| formula | case | method | remark | result |
|---|---|---|---|---|
| bare (100) face of Si₀.₅Ge₀.₅ reconstructed into a p(2×2) pattern of tilted dimers | one impact of a neutral 50 eV Ar atom, normal incidence, impact parameters 0.68 Å to Ge (4.4 Å deep) and 1.25 Å to Si (5.8 Å deep), slab at 0 K, depth measured from the topmost host atom, positive inward | r2SCAN molecular dynamics | the slab is thin for this impact; one trajectory, not a mean | depth of the projectile (at 536.8 fs) 4.12 Å |
| TiN(100) surface without adsorbates | one impact of a neutral 25 eV Ar atom, θ = 0°, impact parameters 0.63 Å to the topmost N and 1.49 Å to Ti 0.2 Å below the top, T = 0 K, depth z positive into the slab from the highest host atom, z < 0 above it | r2SCAN molecular dynamics | one trajectory, not a mean | depth of the projectile (at 41.2 fs) -0.59 Å; depth of the projectile (at 77.6 fs) -0.99 Å; depth of the projectile (at 99.6 fs) -1.62 Å; depth of the projectile (at 118.6 fs) -2.28 Å; depth of the projectile (at 149.9 fs) -3.56 Å; depth of the projectile (at 164.5 fs) -4.20 Å |
| CH₃-terminated Si(111) | one impact of a neutral 50 eV Ar atom, normally incident, straight-line path 1.03 Å from one H at a height of 2.3 Å above the top and 1.30 Å from a second H at a height of 2.3 Å above the top, Ts = 0 K, depth positive into the host from its highest atom, negative above | r2SCAN molecular dynamics | the slab is thin for this impact; one trajectory, not a mean | depth of the projectile (at 327.4 fs) 3.99 Å |
| β-Si₃N₄(0001) with 6.0 F per nm² alongside 6.0 NH per nm² | one impact of a neutral 25 eV Ar atom, normal incidence, aim point 0.1 Å from the highest-lying Si, line–atom distances 0.93 Å (F, 1.1 Å above top) and 0.10 Å (Si, 0.1 Å below top), 0 K slab, depth = distance below the highest host atom, negative when above | r2SCAN molecular dynamics | one trajectory, not a mean | depth of the projectile (at 42.8 fs) -1.23 Å; depth of the projectile (at 66.8 fs) -1.62 Å; depth of the projectile (at 84.8 fs) -2.20 Å; depth of the projectile (at 101.3 fs) -2.79 Å; depth of the projectile (at 117.8 fs) -3.39 Å; depth of the projectile (at 134.3 fs) -3.99 Å |
| amorphous SiO2 with 1.4 free OH per nm² | one impact of a neutral 25 eV Ne atom, incident along the normal, aimed at a point 0.1 Å from the highest Si atom, on a line that passes 1.28 Å from O at the top and 1.96 Å from H 0.1 Å above the top, slab at 0 K, depths below the host's highest atom, negative above it | r2SCAN molecular dynamics | one trajectory, not a mean; a learned potential made the glass | depth of the projectile (at 30.1 fs) -0.30 Å; depth of the projectile (at 37.6 fs) -0.65 Å; depth of the projectile (at 45.1 fs) -1.03 Å |